{"compound": "saddle point for the gas-phase SiHCl(CH3)2 + H2 → SiH2ClCH3 + CH4 protonolysis reaction", "system": "via the spin-singlet route", "method": "ωB97X-D3(BJ)", "Si-C distance (breaking bond) [Å]": 2.16, "order of the breaking silicon-carbon bond from Mayer analysis": 0.59, "scissile H–H bond length [Å]": 1.19, "Mayer bond order for the hydrogen–hydrogen bond being cleaved": 0.29, "r_Si–H (forming bond) [Å]": 1.68, "BO_Mayer(Si–H) of the forming bond": 0.55}
{"compound": "monoclinic hafnium oxide", "space_group": "P21/c", "system": "Zr-on-Hf substitution complexed with a Lu-on-Hf substitution, charge +1, spin 1, about C1 symmetry, nucleus: Zr with 7 O at 2.07 to 2.18 Å, part of the defect, 3.69 Å from the atom with the most spin", "method": "DD-PBE0 on HSE06 geometries", "remark": "the isotropic part lacks core polarization", "Zr-91 spin-dipolar hyperfine constant A_dip (A∥ = A_iso + 2A_dip) [MHz]": -0.37}
{"compound": "Si2Cl6 adsorbed on bare Al(111)", "system": "coverage 0.91 per nm², intact", "method": "r2SCAN+rVV10", "remark": "partly dissociated, with a bond stretched by over 18%; at best metastable, as a reacted form is lower in r2SCAN+rVV10; some Bader basins are ill defined", "q_ads (Bader, net) [e]": -1.71}
{"compound": "gaseous P(SiH3)3", "system": "name: tris(silyl)phosphine", "method": "binary-encounter-Bethe (BEB) theory on G0W0 levels//ωB97X-D3(BJ)", "remark": "not checked against measurements", "electron-impact ionisation rate coefficient for Maxwellian electrons at kT = 2 eV [m³/s]": 5.5e-16, "electron-impact ionisation rate coefficient for Maxwellian electrons at kT = 3 eV [m³/s]": 4.6e-15, "electron-impact ionisation rate coefficient for Maxwellian electrons at kT = 5 eV [m³/s]": 3e-14, "electron-impact ionisation rate coefficient for Maxwellian electrons at kT = 10 eV [m³/s]": 1.5e-13}
{"compound": "gas-phase dissociative electron attachment e⁻ + Zr(vinyl)(NMe2)3 → Zr(vinyl)(NMe2)2⁻ + NMe2", "method": "B2GP-PLYP-D3(BJ)//ωB97X-D3(BJ)", "remark": "not checked against measurements", "thermochemical onset at 0 K [eV]": 3.70}
{"compound": "bare Ti(0001) facet", "system": "reaction SiMe3(NMe2) → SiMe3* + NMe2* (dissociative adsorption), surface supercell of 1.19 nm²", "method": "RPBE//r2SCAN+rVV10", "remark": "not checked against measurements; its electronic state is in doubt; may bind too weakly, as it quenches the slab's magnetism in r2SCAN+rVV10; r2SCAN+rVV10's magnetism here may be an artefact", "adsorption energy before reaction (negative if bound) [eV]": 0.26}
{"compound": "H-adsorbed β-Si3N4(10-10) (9.1 atoms/nm² added to the pristine surface)", "system": "removal of one surface atom as NH3(g), cell area 1.32 nm²", "method": "rev-vdW-DF2//r2SCAN+rVV10", "remark": "not checked against measurements; a rebuilt layer, which a real surface needn't reach; an upper bound", "removal energy at the easiest site found, with any ligands taken from the surface [eV]": 6.11}
{"compound": "4H-silicon carbide", "system": "Bi-on-C substitution, 4H, hexagonal C site, charge state +1", "method": "r2SCAN + T-matrix", "remark": "not checked against measurements; the defect's scattering is probably a little low; a charged defect's resonance can depend on the cell's size", "lowest resonant phonon-scattering frequency, sharp or broad, from the scattering phase shifts [THz]": 3.1}
{"compound": "splitting of the Si–Cl bond in Si(SiH3)3–Cl (a cluster mimicking Si after halogen-based etching) on reaction with HF under aqueous conditions", "system": "associative pathway, 2 additional explicit waters, etchant concentration 1 mol/L", "method": "PBE0-D3(BJ)/SMD//B3LYP-D4", "remark": "this method missed its lab check", "free energy of the pre-reaction complex with respect to the isolated reactants at 25 °C [kJ mol⁻¹]": 34.3, "ΔG_TS1 referenced to the separate reactants (Si–F bond making and H transfer, T = 25 °C) [kJ mol⁻¹]": 38.4, "Gibbs free energy of the intermediate (adduct) relative to the separated reactants at 25 °C [kJ mol⁻¹]": 34.2, "ΔG(separated reactants → TS2) for Si–Cl bond cleavage with transfer of hydrogen at 25 °C [kJ mol⁻¹]": 68.7, "relative free energy of the product complex (PC) at 25 °C, with the sum of the isolated reactants set to zero [kJ mol⁻¹]": 16.7}
{"compound": "O3 adsorbed on Ir(211) precovered with 1.6 hfac per nm²", "system": "1.82 nm² cell, hfac: hexafluoroacetylacetonate", "method": "optB88-vdW//rev-vdW-DF2", "remark": "the same calculation in rev-vdW-DF2 missed its lab check on clean surfaces; an adsorbed state may be short-lived; only a state on top of the layer, and a chemisorbed one may have been missed; it may split as it lands", "adsorption energy E_ads (negative = bound) [eV]": -0.30}
{"compound": "V_O + 2H defect close to the HfSiO4/Si(001) interface", "system": "interface 1 (upper Si(001) against HfSiO4) + 0.4 Å into a-HfSiO4", "method": "HISS", "remark": "one site in one model; the passivant doesn't stay bonded at the defect; not checked against measurements", "−ΔE for the capture of 2 free H atoms, with q = 0 before and after capture [eV]": 4.50, "E_bind (positive = bound) referenced to 2 H atoms in vacuum, E_F = E_C of Si [eV]": 4.50}
{"compound": "amorphous indium gallium zinc oxide with an atomic ratio of In:Ga:Zn = 1:2:1", "system": "O atom (bonded to 2 In, 1 Ga and 1 Zn; 3.21 Å from the defect) at an O vacancy with one H 3.9 Å away (charge -1; as H on metal; the missing O was bonded to 2 Ga and 1 Zn; the metals nearest to the vacant site are Ga at 1.3 Å, Ga at 2.1 Å, In at 2.1 Å, Ga at 3.3 Å and Ga at 3.4 Å)", "method": "DFT-r2SCAN", "remark": "not checked against measurements; a learned potential made the glass; metals trap two of the electrons, and in HSE06 such forms are almost never as stable as charge +1; without the cell's charged background, about 0.2 eV higher per unit of positive charge; with the core hole its sign may differ", "O 1s BE shift (initial state only) vs. mean O BE of the defect-free film [eV]": -0.01, "initial-state ΔBE(O 1s) vs. the same atom without the defect [eV]": 0.05}
{"compound": "sapphire (alumina)", "system": "Cu interstitial complexed with a Mg-on-Al substitution, charge +1, spin 1/2, about C1 symmetry, nucleus: O with 4 Al at 1.91 to 2.11 Å and 1 Cu at 1.96 Å, 1.96 Å from the atom with the most spin", "method": "DD-PBE0 on HSE06 geometries", "¹⁷O isotropic hyperfine coupling constant [MHz]": -31.5, "¹⁷O dipolar hyperfine coupling T (A∥ = a_iso + 2T) [MHz]": -12.1, "¹⁷O nuclear quadrupole coupling e²Qq/h [MHz]": 2.05, "site spin magnetisation (Voronoi-cell integration) [electrons]": 0.060}
{"compound": "cubic SrTiO3 (Pm-3m) with La on 6.25% of the Sr sites (1.0×10²¹ cm⁻³)", "system": "periodic array of neutral dopants, at the undoped r2SCAN lattice, no spin-orbit coupling", "method": "DFT-r2SCAN", "remark": "not checked against measurements; forms that distort the whole host were lower", "shift of the valence band maximum on doping, referenced to the host atomic cores [eV]": -0.058, "Bloch spectral weight of the VB edge [%]": 99, "percentage contribution of lanthanum to the valence band maximum (VBM) [%]": 0.3, "CBM shift upon doping, with host-core alignment [eV]": 0.058, "Bloch character retained by the conduction band edge [%]": 100, "proportion of the CBM wavefunction residing on La [%]": 0.2}
{"compound": "cubic zinc-blende GaN with 12.5% of the cations substituted by Be and 12.5% by Sn", "system": "zero pressure, one Ga36Be6Sn6N48 SQS", "method": "DFT-r2SCAN", "remark": "not checked against measurements", "energy referenced to the wurtzite polymorph [meV per formula unit]": -14.3}
{"compound": "O vacancy in the interfacial region of orthorhombic HfO2(100) on amorphous Al2O3", "system": "0.1 Å into the amorphous Al2O3 from interface 2, at a site bonded to 2 Al + 2 Hf, Fermi level at the VBM of orthorhombic HfO2, against O2 molecules", "method": "HISS", "remark": "one site in one model; not checked against measurements", "defect formation energy in charge state +1 [eV]": 1.47, "defect formation energy in charge state 0 [eV]": 6.29, "defect formation energy in charge state -1 [eV]": 12.40, "defect formation energy in charge state -2 [eV]": 18.60}
{"compound": "tetragonal ZrO2 (P42/nmc)", "system": "in-plane lattice fixed to the polar phase's (011) plane at 0% biaxial strain, most stable orientation of this phase", "method": "HSE06 on r2SCAN+rVV10 geometries", "remark": "not checked against measurements", "highest occupied level relative to that of the polar Pca2_1 film, aligned at the anions [eV]": -0.19, "conduction band minimum relative to that of the polar Pca21 film (aligned at the anions) [eV]": 0.04}
{"compound": "periclase (magnesium oxide)", "system": "Ti-on-Mg substitution complexed with a Ga-on-Mg substitution, charge 0, spin 1/2, about C2v symmetry, nucleus: Ti with 6 O at 2.05 to 2.34 Å, part of the defect and with the most spin", "method": "DD-PBE0 on HSE06 geometries", "remark": "not checked against measurements; this charge is never the stable one", "e²qQ/h of ⁴⁷Ti [MHz]": 31.4}
{"compound": "interstitial hydrogen close to the interface of a-Al2O3 on 1L MoS2", "system": "depth of 1.0 Å in amorphous Al2O3 from interface 1, 1 O neighbor(s) in charge state +1, 1 S neighbor(s) in charge state -1", "method": "r2SCAN+rVV10", "remark": "one site in one model; one charge is only metastable; not converged with the cell's size; its depth differs with its charge; the same calculation in HSE06 missed its lab check", "+1/-1 transition energy above the valence-band top of single-layer MoS2 [eV]": 2.39}
{"compound": "amorphous indium gallium zinc oxide with an atomic ratio of In:Ga:Zn = 2:3:1", "system": "O atom (bonded to 2 In and 1 Ga; 3.05 Å from the defect) at an O vacancy (charge +2; the missing O was bonded to 3 In; nearest metals In at 2.2 Å, In at 2.4 Å, In at 2.7 Å, Ga at 2.8 Å and Zn at 3.3 Å)", "method": "DFT-r2SCAN", "remark": "not checked against measurements; a learned potential made the glass; without the cell's charged background, about 0.2 eV higher per unit of positive charge; with the core hole its sign may differ", "O 1s BE shift (initial state only) vs. mean O BE of the defect-free film [eV]": 0.05, "initial-state ΔBE(O 1s) vs. the same atom without the defect [eV]": 0.04}
{"compound": "aqueous species Ge(C6H4NO2)(OH)4⁻", "system": "octahedral, singlet, ligand bound by 1 carboxyl O and 1 ring N; ligand, in any protonation state: picolinate", "method": "B3LYP-D4/C-PCM with 12 explicit outer waters", "average distance from germanium to the coordinated carboxyl oxygen [Å]": 1.977, "avg. d(Ge–N_ring) [Å]": 2.113, "d_avg(Ge–OH) [Å]": 1.875, "number of solute–H···OH₂ hydrogen bonds to the outer waters": 4, "number of hydrogen bonds accepted from outer-sphere water molecules": 8}
{"compound": "stack of two α-In2Se3-type In2S3 quintuple layers in the AbBcA BaCcB configuration with their tetrahedrally coordinated sides at the outer surfaces", "system": "8 GPa pressure applied perpendicular to the layers, first letter is the lowest site, anion sites in capitals", "method": "r2SCAN+rVV10", "remark": "not checked against measurements; a layer's own planes slip at some shifts, so it may keep its form only by symmetry", "interlayer gap Δz between the interfacial atomic planes [Å]": 2.353, "electrostatic potential step Δφ across the slab (vacuum above minus below) [mV]": 8.0, "interlayer shear mode of rigid layers [cm⁻¹]": 33.1, "interlayer breathing mode frequency in the rigid-layer approximation [cm⁻¹]": 55.4, "atom-averaged electrostatic potential of the upper layer minus that of the lower layer [mV]": 6.0, "net number of electrons transferred per unit area from the lower layer to the upper layer [×10¹² cm⁻²]": -1.55}
{"compound": "wet-etch cleavage of the B–N linkage in B(NH2)2–NHB(NH2)2 by H3PO4 in aqueous solution, a cluster model for boron nitride", "system": "associative pathway, 3 additional explicit waters, etchant concentration 1 mol/L", "method": "ωB97M-V/SMD//B3LYP-D4", "remark": "this method missed its lab check", "free energy of the pre-reaction complex with respect to the isolated reactants at 25 °C [kJ mol⁻¹]": 1.0, "ΔG_TS1 referenced to the separate reactants (B–O bond making and H transfer, T = 25 °C) [kJ mol⁻¹]": 23.3, "Gibbs free energy of the first intermediate (adduct) relative to the separated reactants at 25 °C [kJ mol⁻¹]": -52.6, "G_rel of the 2nd TS (H transfer, 25 °C, reference: reactants at infinite separation) [kJ mol⁻¹]": -34.8, "relative free energy at 25 °C of the adduct formed as the second intermediate, with the sum of the isolated reactants set to zero [kJ mol⁻¹]": -38.2, "relative Gibbs energy of the third transition state (hydrogen transfer, 25 °C, separated reactants = 0) [kJ mol⁻¹]": -32.4}
{"compound": "otherwise clean Ge(001)-2×1", "system": "reaction Al(CH3)2* → AlCH3* + CH3* (decomposition of an adsorbed fragment; the group's CH3 moves to a surface Ge atom that is three or more bonds from its site, and its Al atom bonds to a surface Ge atom that is two bonds from its site) at the two atoms of one dimer (Ge-Al(CH3)2 and Ge-CH3), 2.56 nm² cell", "method": "r2SCAN+rVV10", "remark": "a state with two lone dangling bonds may have a lower, spin-polarized form", "ZPE correction to the reaction energy [eV]": 0.04}